Computed values

Q: What does transition-state theory on RPBE//r²SCAN+rVV10 give for the etch step (*N)2(*NH)SiF + HF(g) + HF(g) → (*N)(*NH)SiF2 + *NH + HF(g) (HF breaking the Si-N back bond (to *N), with a second HF as the proton's relay) on a-Si3N4 surface at coverages of 4.3 nm⁻² for NH2 and 4.3 nm⁻² for NH (reacting Si: initial d(Si-F) = 1.61 Å, d(Si-N) = 1.70, 1.78, 1.82 Å, 1.78 Å bond broken, 1.16 nm² supercell) (remark: r2SCAN+rVV10 missed its lab check on barriers; a higher saddle may lie on the way; a proton is already shared or passed in the adsorbed state; its edge-sharing tetrahedra may be unusually reactive; one patch of a glass that a learned potential made; one site of one small amorphous model; the surface is metastable, as it has a lower form)?
A: The log10 of the forward rate constant (s⁻¹) at 25 °C, starting from the adsorbed reactant is -15.3, the log10 of the forward rate constant (s⁻¹) at 250 °C, starting from the adsorbed reactant is -3.2 and the log10 of the forward rate constant (s⁻¹) at 600 °C, starting from the adsorbed reactant is 3.2.

Q: What does transition-state theory on rev-vdW-DF2//r²SCAN+rVV10 give for the reaction O-AlMe(OiPr)* + NH2 → O-Al(OiPr)(CH2)* + NH3 (hydrogen abstraction by a radical; following O-H* + AlMe2(OiPr) → O-AlMe(OiPr)* + CH4; the grafted Al is bonded to one O and one OH of the surface) on α-cristobalite SiO2(101) with 4.9 single silanols per nm² (1.63 nm² cell) (remark: not checked against measurements; a higher saddle may lie on the way; a lower path may exist; depends by tenths of an eV on whether the radical is hydrogen-bonded; depends on whether the radical takes a hydrogen bond)?
A: The log_10 k(300 °C) for barrier crossing by the adsorbed reactant (k in s⁻¹) is 8.4 and the log_10 k(400 °C) for barrier crossing by the adsorbed reactant (k in s⁻¹) is 9.2.

Task: estimate the transition-state theory on r²SCAN+rVV10 result for the reaction Ge-H* + SiCl4 → Ge-Cl* + SiHCl3 (ligand's swap with surface hydrogen) on Ge(100)-(2×1), with one H on each dimer atom (1.28 nm² cell) (remark: not checked against measurements).
Answer: base-10 logarithm of the rate constant (s⁻¹) at 300 °C, with the adsorbed state as the initial state -0.9 and base-10 logarithm of the rate constant (s⁻¹) at 400 °C, with the adsorbed state as the initial state 1.0

Task: estimate the transition-state theory on rev-vdW-DF2//r²SCAN+rVV10 result for the reaction Si-H* + InMe2(dmp) → Si-InMe(dmp)* + CH4 (ligand exchange on a hydrogen-ended surface; dmp = 3-dimethylaminopropyl) on Si(100)-(2×1), with one H on each dimer atom (1.18 nm² cell) (remark: not checked against measurements).
Answer: log_10 k(100 °C) for barrier crossing by the adsorbed reactant (k in s⁻¹) -2.7, log_10 k(200 °C) for barrier crossing by the adsorbed reactant (k in s⁻¹) 0.6, log_10 k(300 °C) for barrier crossing by the adsorbed reactant (k in s⁻¹) 2.8 and log_10 k(400 °C) for barrier crossing by the adsorbed reactant (k in s⁻¹) 4.3